DFT results

the reaction MoF5(g) + 5/2 H2O(g) → Mo(s) + 5/4 O2(g) + 5 HF(g) / rev-vdW-DF2 (remark: this method missed its lab check, putting depositions too far uphill) / ΔE<sub>el</sub> for the reaction: 6.68 eV / Δ<sub>r</sub>G at 200 °C, p<sub>i</sub> = 1 bar for every gas: 4.96 eV / Δ<sub>r</sub>G at 300 °C, p<sub>i</sub> = 1 bar for every gas: 4.63 eV / Δ<sub>r</sub>G at 400 °C, p<sub>i</sub> = 1 bar for every gas: 4.30 eV
reaction 1/2 [RhCl(PF3)2]2(g) + 1/10 Si2H6(g) → Rh(s) + 2 PF3(g) + 1/5 SiCl2(g) + 3/5 HCl(g) / r2SCAN+rVV10//rev-vdW-DF2 (remark: this method missed its lab check, putting depositions too far uphill) / ΔE<sub>el</sub> for the reaction: 1.63 eV / Δ<sub>r</sub>G at 200 °C, p<sub>i</sub> = 1 bar for every gas: -0.18 eV / Δ<sub>r</sub>G at 300 °C, p<sub>i</sub> = 1 bar for every gas: -0.52 eV / Δ<sub>r</sub>G at 400 °C, p<sub>i</sub> = 1 bar for every gas: -0.86 eV
net deposition reaction 2PtF<sub>6</sub>(g) + 4SiH<sub>3</sub>Cl(g) = Pt<sub>2</sub>Si(s) + 3SiF<sub>4</sub>(g) + 4H<sub>2</sub>(g) + 4HCl(g) / optB88-vdW//rev-vdW-DF2 (remark: this method missed its lab check, putting depositions too far uphill) / ΔE<sub>el</sub> for the reaction: -31.56 eV / Δ<sub>r</sub>G at 200 °C, p<sub>i</sub> = 1 bar for every gas: -34.10 eV / Δ<sub>r</sub>G at 300 °C, p<sub>i</sub> = 1 bar for every gas: -34.60 eV / Δ<sub>r</sub>G at 400 °C, p<sub>i</sub> = 1 bar for every gas: -35.11 eV
the reaction Ru(acac)2(CO)2(g) + 5 H2(g) → Ru(s) + 6 CO(g) + 6 CH4(g), acac: acetylacetonate / r2SCAN+rVV10//rev-vdW-DF2 (remark: this method missed its lab check, putting depositions too far uphill) / ΔE<sub>el</sub> for the reaction: 2.22 eV / Δ<sub>r</sub>G at 200 °C, p<sub>i</sub> = 1 bar for every gas: -2.43 eV / Δ<sub>r</sub>G at 300 °C, p<sub>i</sub> = 1 bar for every gas: -3.41 eV / Δ<sub>r</sub>G at 400 °C, p<sub>i</sub> = 1 bar for every gas: -4.37 eV
reaction 6/13 Al3Ta(s) + Al(CH3)2Cl(g) → 0.5128 Al4C3(s) + 1/3 AlCl3(s) + 6/13 TaC(s) + 3 H2(g) / rev-vdW-DF2 (remark: this method missed its lab check, putting depositions too far uphill) / ΔE<sub>el</sub> for the reaction: -0.26 eV / Δ<sub>r</sub>G at 200 °C, p<sub>i</sub> = 1 bar for every gas: -1.36 eV / Δ<sub>r</sub>G at 300 °C, p<sub>i</sub> = 1 bar for every gas: -1.48 eV / Δ<sub>r</sub>G at 400 °C, p<sub>i</sub> = 1 bar for every gas: -1.61 eV
reaction Ni(iPr-amd)2(g) + 2 SiH3CH3(g) → NiSi2(s) + 2 CH3CH(CH3)NCCH2(g) + 2 CH3CN(g) + 2 C2H2(g) + 9 H2(g), iPr-amd: N,N'-diisopropylacetamidinate / RPBE//rev-vdW-DF2 (remark: this method missed its lab check, putting depositions too far uphill) / ΔE<sub>el</sub> for the reaction: 9.47 eV / Δ<sub>r</sub>G at 200 °C, p<sub>i</sub> = 1 bar for every gas: -0.42 eV / Δ<sub>r</sub>G at 300 °C, p<sub>i</sub> = 1 bar for every gas: -2.10 eV / Δ<sub>r</sub>G at 400 °C, p<sub>i</sub> = 1 bar for every gas: -3.80 eV
reaction Co(acac)2(g) + 2 Al(CH3)2Cl(g) → CoAl(s) + 1/2 AlCl3(g) + 1/2 AlCl(g) + 7/2 C2H4(g) + 4 CO(g) + 3 CH4(g), acac: acetylacetonate / rev-vdW-DF2 (remark: this method missed its lab check, putting depositions too far uphill) / ΔE<sub>el</sub> for the reaction: 5.06 eV / Δ<sub>r</sub>G at 200 °C, p<sub>i</sub> = 1 bar for every gas: -1.15 eV / Δ<sub>r</sub>G at 300 °C, p<sub>i</sub> = 1 bar for every gas: -2.32 eV / Δ<sub>r</sub>G at 400 °C, p<sub>i</sub> = 1 bar for every gas: -3.47 eV
the reaction 3 Ir(CH2CHCH2)(CO)3(g) + 5 SiH3CH3(g) → Ir3Si5(s) + 3 CH3CHCH2(g) + 5/2 C2H4(g) + 9 CO(g) + 17/2 H2(g) / RPBE//rev-vdW-DF2 (remark: this method missed its lab check, putting depositions too far uphill) / ΔE<sub>el</sub> for the reaction: 3.43 eV / Δ<sub>r</sub>G at 200 °C, p<sub>i</sub> = 1 bar for every gas: -6.51 eV / Δ<sub>r</sub>G at 300 °C, p<sub>i</sub> = 1 bar for every gas: -8.36 eV / Δ<sub>r</sub>G at 400 °C, p<sub>i</sub> = 1 bar for every gas: -10.21 eV
reaction Cu(hfac)2(g) + 2 [AlCl3]2(g) + 4 H2(g) → CuAl2(s) + 2 Al(hfac)Cl2(g) + 8 HCl(g), hfac: hexafluoroacetylacetonate / rev-vdW-DF2 (remark: this method missed its lab check, putting depositions too far uphill) / ΔE<sub>el</sub> for the reaction: 5.08 eV / Δ<sub>r</sub>G at 200 °C, p<sub>i</sub> = 1 bar for every gas: 2.86 eV / Δ<sub>r</sub>G at 300 °C, p<sub>i</sub> = 1 bar for every gas: 2.40 eV / Δ<sub>r</sub>G at 400 °C, p<sub>i</sub> = 1 bar for every gas: 1.95 eV
reaction 1/2 [CoCl2]2(g) + 5/2 SiH3N(CH3)2(g) → CoSi2(s) + 1/2 SiCl4(g) + 5/2 HN(CH3)2(g) + 5/2 H2(g) / optB88-vdW//rev-vdW-DF2 (remark: this method missed its lab check, putting depositions too far uphill) / ΔE<sub>el</sub> for the reaction: -2.88 eV / Δ<sub>r</sub>G at 200 °C, p<sub>i</sub> = 1 bar for every gas: -3.83 eV / Δ<sub>r</sub>G at 300 °C, p<sub>i</sub> = 1 bar for every gas: -4.04 eV / Δ<sub>r</sub>G at 400 °C, p<sub>i</sub> = 1 bar for every gas: -4.26 eV
reaction Al(C2H5)3(g) + Ni(CO)4(g) → NiAl(s) + 3 C2H4(g) + 4 CO(g) + 3/2 H2(g) / optB88-vdW//rev-vdW-DF2 (remark: this method missed its lab check, putting depositions too far uphill) / ΔE<sub>el</sub> for the reaction: 4.19 eV / Δ<sub>r</sub>G at 200 °C, p<sub>i</sub> = 1 bar for every gas: -0.50 eV / Δ<sub>r</sub>G at 300 °C, p<sub>i</sub> = 1 bar for every gas: -1.35 eV / Δ<sub>r</sub>G at 400 °C, p<sub>i</sub> = 1 bar for every gas: -2.19 eV
reaction 2 Ru(acac)3(g) + 15 H2(g) + 3 SiH4(g) → Ru2Si3(s) + 15 C2H4(g) + 12 H2O(g), acac: acetylacetonate / rev-vdW-DF2 (remark: this method missed its lab check, putting depositions too far uphill) / ΔE<sub>el</sub> for the reaction: -2.41 eV / Δ<sub>r</sub>G at 200 °C, p<sub>i</sub> = 1 bar for every gas: -7.42 eV / Δ<sub>r</sub>G at 300 °C, p<sub>i</sub> = 1 bar for every gas: -8.94 eV / Δ<sub>r</sub>G at 400 °C, p<sub>i</sub> = 1 bar for every gas: -10.38 eV
reaction 11/3 WSi2(s) + W(C6H6)2(g) → 22/3 SiC(s) + 14/3 WC(s) + 6 H2(g) / optB88-vdW//rev-vdW-DF2 (remark: this method missed its lab check, putting depositions too far uphill) / ΔE<sub>el</sub> for the reaction: -7.04 eV / Δ<sub>r</sub>G at 200 °C, p<sub>i</sub> = 1 bar for every gas: -10.70 eV / Δ<sub>r</sub>G at 300 °C, p<sub>i</sub> = 1 bar for every gas: -11.18 eV / Δ<sub>r</sub>G at 400 °C, p<sub>i</sub> = 1 bar for every gas: -11.66 eV
reaction 5 TaCl5(g) + 25/3 NH3(g) → Ta5N6(s) + 7/6 N2(g) + 25 HCl(g) / RPBE//rev-vdW-DF2 (remark: this method missed its lab check, putting depositions too far uphill) / ΔE<sub>el</sub> for the reaction: 15.18 eV / Δ<sub>r</sub>G at 200 °C, p<sub>i</sub> = 1 bar for every gas: 5.43 eV / Δ<sub>r</sub>G at 300 °C, p<sub>i</sub> = 1 bar for every gas: 3.91 eV / Δ<sub>r</sub>G at 400 °C, p<sub>i</sub> = 1 bar for every gas: 2.38 eV
the reaction Al3Sc(s) + AlH3(N(CH3)3)(g) → Al4C3(s) + ScN(s) + 6 H2(g) / optB88-vdW//rev-vdW-DF2 (remark: this method missed its lab check, putting depositions too far uphill) / ΔE<sub>el</sub> for the reaction: -2.86 eV / Δ<sub>r</sub>G at 200 °C, p<sub>i</sub> = 1 bar for every gas: -6.46 eV / Δ<sub>r</sub>G at 300 °C, p<sub>i</sub> = 1 bar for every gas: -6.99 eV / Δ<sub>r</sub>G at 400 °C, p<sub>i</sub> = 1 bar for every gas: -7.53 eV
the reaction NbCp(CO)4(g) + 2 SiH4(g) → NbSi2(s) + 5/3 CH3CCH(g) + 4 CO(g) + 19/6 H2(g) / rev-vdW-DF2 (remark: this method missed its lab check, putting depositions too far uphill) / ΔE<sub>el</sub> for the reaction: 4.11 eV / Δ<sub>r</sub>G at 200 °C, p<sub>i</sub> = 1 bar for every gas: -0.07 eV / Δ<sub>r</sub>G at 300 °C, p<sub>i</sub> = 1 bar for every gas: -0.88 eV / Δ<sub>r</sub>G at 400 °C, p<sub>i</sub> = 1 bar for every gas: -1.69 eV
the reaction 2 RhAl(s) + [RhCl3]2(g) → 2 AlCl3(s) + 4 Rh(s) / rev-vdW-DF2 (remark: this method missed its lab check, putting depositions too far uphill) / ΔE<sub>el</sub> for the reaction: -7.65 eV / Δ<sub>r</sub>G at 200 °C, p<sub>i</sub> = 1 bar for every gas: -6.23 eV / Δ<sub>r</sub>G at 300 °C, p<sub>i</sub> = 1 bar for every gas: -5.95 eV / Δ<sub>r</sub>G at 400 °C, p<sub>i</sub> = 1 bar for every gas: -5.68 eV
reaction 3 RhF6(g) + 17/2 SiH4(g) → Rh3Si4(s) + 9/2 SiF4(g) + 17 H2(g) / optB88-vdW//rev-vdW-DF2 (remark: this method missed its lab check, putting depositions too far uphill) / ΔE<sub>el</sub> for the reaction: -49.95 eV / Δ<sub>r</sub>G at 200 °C, p<sub>i</sub> = 1 bar for every gas: -55.19 eV / Δ<sub>r</sub>G at 300 °C, p<sub>i</sub> = 1 bar for every gas: -56.19 eV / Δ<sub>r</sub>G at 400 °C, p<sub>i</sub> = 1 bar for every gas: -57.22 eV
reaction 2 Ir(Me-amd)(CO)2(g) + 11 AlH3(N(CH3)3)(g) → Ir2Al9(s) + 2 AlH2(Me-amd)(g) + 11 N(CH3)3(g) + 4 CO(g) + 29/2 H2(g), Me-amd: N,N'-dimethylacetamidinate / rev-vdW-DF2 (remark: this method missed its lab check, putting depositions too far uphill) / ΔE<sub>el</sub> for the reaction: -4.47 eV / Δ<sub>r</sub>G at 200 °C, p<sub>i</sub> = 1 bar for every gas: -16.17 eV / Δ<sub>r</sub>G at 300 °C, p<sub>i</sub> = 1 bar for every gas: -18.41 eV / Δ<sub>r</sub>G at 400 °C, p<sub>i</sub> = 1 bar for every gas: -20.67 eV
reaction 3 Ir(s) + SiH4(g) → Ir3Si(s) + 2 H2(g) / rev-vdW-DF2 (remark: not checked against measurements) / ΔE<sub>el</sub> for the reaction: -1.64 eV / Δ<sub>r</sub>G at 200 °C, p<sub>i</sub> = 1 bar for every gas: -2.15 eV / Δ<sub>r</sub>G at 300 °C, p<sub>i</sub> = 1 bar for every gas: -2.25 eV / Δ<sub>r</sub>G at 400 °C, p<sub>i</sub> = 1 bar for every gas: -2.35 eV
reaction IrCp(CO)2(g) + 1/2 HCHO(g) → Ir(s) + CpH(g) + 5/2 CO(g) / rev-vdW-DF2 (remark: this method missed its lab check, putting depositions too far uphill) / ΔE<sub>el</sub> for the reaction: 1.38 eV / Δ<sub>r</sub>G at 200 °C, p<sub>i</sub> = 1 bar for every gas: -0.13 eV / Δ<sub>r</sub>G at 300 °C, p<sub>i</sub> = 1 bar for every gas: -0.42 eV / Δ<sub>r</sub>G at 400 °C, p<sub>i</sub> = 1 bar for every gas: -0.70 eV
reaction Ti(N(CH3)2)3Cp(g) + 1/2 [AlCl3]2(g) + 7/2 H2(g) → TiAl(s) + CpH(g) + 3 HN(CH3)2(g) + 3 HCl(g) / r2SCAN+rVV10//rev-vdW-DF2 (remark: this method missed its lab check, putting depositions too far uphill) / ΔE<sub>el</sub> for the reaction: 5.36 eV / Δ<sub>r</sub>G at 200 °C, p<sub>i</sub> = 1 bar for every gas: 3.90 eV / Δ<sub>r</sub>G at 300 °C, p<sub>i</sub> = 1 bar for every gas: 3.54 eV / Δ<sub>r</sub>G at 400 °C, p<sub>i</sub> = 1 bar for every gas: 3.19 eV
the reaction Ti(CH3)2Cp2(g) + 7/2 [AlCl3]2(g) + 17/2 H2(g) → Al3Ti(s) + 2 AlCp(g) + 2 Al(CH3)Cl2(g) + 17 HCl(g) / RPBE//rev-vdW-DF2 (remark: this method missed its lab check, putting depositions too far uphill) / ΔE<sub>el</sub> for the reaction: 20.15 eV / Δ<sub>r</sub>G at 200 °C, p<sub>i</sub> = 1 bar for every gas: 13.81 eV / Δ<sub>r</sub>G at 300 °C, p<sub>i</sub> = 1 bar for every gas: 12.54 eV / Δ<sub>r</sub>G at 400 °C, p<sub>i</sub> = 1 bar for every gas: 11.29 eV
gas-to-solid reaction forming one TiSi<sub>2</sub>(s) from TiBr<sub>4</sub>(g) and 2 Si<sub>2</sub>H<sub>6</sub>(g), with 2 SiBr<sub>2</sub>(g) and 6 H<sub>2</sub>(g) as by-products / RPBE//rev-vdW-DF2 (remark: this method missed its lab check, putting depositions too far uphill) / ΔE<sub>el</sub> for the reaction: 2.69 eV / Δ<sub>r</sub>G at 200 °C, p<sub>i</sub> = 1 bar for every gas: -0.31 eV / Δ<sub>r</sub>G at 300 °C, p<sub>i</sub> = 1 bar for every gas: -0.87 eV / Δ<sub>r</sub>G at 400 °C, p<sub>i</sub> = 1 bar for every gas: -1.44 eV
reaction TaCp(CO)4(g) + 3/2 [AlCl3]2(g) + 5 H2(g) → Al3Ta(s) + CpH(g) + 4 CO(g) + 9 HCl(g) / r2SCAN+rVV10//rev-vdW-DF2 (remark: this method missed its lab check, putting depositions too far uphill) / ΔE<sub>el</sub> for the reaction: 14.28 eV / Δ<sub>r</sub>G at 200 °C, p<sub>i</sub> = 1 bar for every gas: 9.50 eV / Δ<sub>r</sub>G at 300 °C, p<sub>i</sub> = 1 bar for every gas: 8.54 eV / Δ<sub>r</sub>G at 400 °C, p<sub>i</sub> = 1 bar for every gas: 7.60 eV
the reaction 3/13 Al3Ti(s) + Ti(CH3)Cl3(g) → 9/13 AlCl3(s) + TiC(s) + 3/13 TiCl4(g) + 3/2 H2(g) / RPBE//rev-vdW-DF2 (remark: this method missed its lab check, putting depositions too far uphill) / ΔE<sub>el</sub> for the reaction: -0.28 eV / Δ<sub>r</sub>G at 200 °C, p<sub>i</sub> = 1 bar for every gas: -0.47 eV / Δ<sub>r</sub>G at 300 °C, p<sub>i</sub> = 1 bar for every gas: -0.46 eV / Δ<sub>r</sub>G at 400 °C, p<sub>i</sub> = 1 bar for every gas: -0.46 eV
reaction IrCl(CO)3(g) + 3/2 SiH2Cl2(g) → IrSi(s) + 1/2 SiCl2(g) + 3 CO(g) + 3 HCl(g) / r2SCAN+rVV10//rev-vdW-DF2 (remark: this method missed its lab check, putting depositions too far uphill) / ΔE<sub>el</sub> for the reaction: 2.94 eV / Δ<sub>r</sub>G at 200 °C, p<sub>i</sub> = 1 bar for every gas: 0.20 eV / Δ<sub>r</sub>G at 300 °C, p<sub>i</sub> = 1 bar for every gas: -0.33 eV / Δ<sub>r</sub>G at 400 °C, p<sub>i</sub> = 1 bar for every gas: -0.85 eV
reaction 10/3 RuAl(s) + Ru(CO)5(g) → 5/3 Al2O3(s) + 13/3 Ru(s) + 5 C(s) / r2SCAN+rVV10//rev-vdW-DF2 (remark: this method missed its lab check, putting depositions too far uphill) / ΔE<sub>el</sub> for the reaction: -16.92 eV / Δ<sub>r</sub>G at 200 °C, p<sub>i</sub> = 1 bar for every gas: -14.76 eV / Δ<sub>r</sub>G at 300 °C, p<sub>i</sub> = 1 bar for every gas: -14.33 eV / Δ<sub>r</sub>G at 400 °C, p<sub>i</sub> = 1 bar for every gas: -13.89 eV
net ALD reaction Ta(CH<sub>3</sub>O)<sub>5</sub>(g) + 2/3 Si<sub>3</sub>H<sub>8</sub>(g) → TaSi<sub>2</sub>(s) + 61/6 H<sub>2</sub>(g) + 5 CO(g) / rev-vdW-DF2 (remark: this method missed its lab check, putting depositions too far uphill) / ΔE<sub>el</sub> for the reaction: 9.85 eV / Δ<sub>r</sub>G at 200 °C, p<sub>i</sub> = 1 bar for every gas: -0.12 eV / Δ<sub>r</sub>G at 300 °C, p<sub>i</sub> = 1 bar for every gas: -1.79 eV / Δ<sub>r</sub>G at 400 °C, p<sub>i</sub> = 1 bar for every gas: -3.46 eV
overall reaction Mo(PF<sub>3</sub>)<sub>6</sub>(g) + 2 SiH<sub>3</sub>N(CH<sub>3</sub>)<sub>2</sub>(g) = MoSi<sub>2</sub>(s) + 2 HN(CH<sub>3</sub>)<sub>2</sub>(g) + 6 PF<sub>3</sub>(g) + 2 H<sub>2</sub>(g) / optB88-vdW//rev-vdW-DF2 (remark: this method missed its lab check, putting depositions too far uphill) / ΔE<sub>el</sub> for the reaction: 2.38 eV / Δ<sub>r</sub>G at 200 °C, p<sub>i</sub> = 1 bar for every gas: -2.92 eV / Δ<sub>r</sub>G at 300 °C, p<sub>i</sub> = 1 bar for every gas: -3.94 eV / Δ<sub>r</sub>G at 400 °C, p<sub>i</sub> = 1 bar for every gas: -4.95 eV
reaction Sc(MeCp)3(g) + 9/4 [AlH(CH3)2]2(g) → Al3Sc(s) + 3/2 Al(CH3)3(g) + 3 cyclo[C(CH2)CHCHCHCH](g) + 3/2 H2(g) + 9/2 CH4(g) / optB88-vdW//rev-vdW-DF2 (remark: this method missed its lab check, putting depositions too far uphill) / ΔE<sub>el</sub> for the reaction: 4.39 eV / Δ<sub>r</sub>G at 200 °C, p<sub>i</sub> = 1 bar for every gas: -0.30 eV / Δ<sub>r</sub>G at 300 °C, p<sub>i</sub> = 1 bar for every gas: -1.22 eV / Δ<sub>r</sub>G at 400 °C, p<sub>i</sub> = 1 bar for every gas: -2.12 eV
reaction RhH(PF3)4(g) → 1/3 Rh2P(s) + 1/3 Rh(s) + 11/3 PF3(g) + HF(g) / rev-vdW-DF2 (remark: this method missed its lab check, putting depositions too far uphill) / ΔE<sub>el</sub> for the reaction: 1.56 eV / Δ<sub>r</sub>G at 200 °C, p<sub>i</sub> = 1 bar for every gas: -1.29 eV / Δ<sub>r</sub>G at 300 °C, p<sub>i</sub> = 1 bar for every gas: -1.85 eV / Δ<sub>r</sub>G at 400 °C, p<sub>i</sub> = 1 bar for every gas: -2.39 eV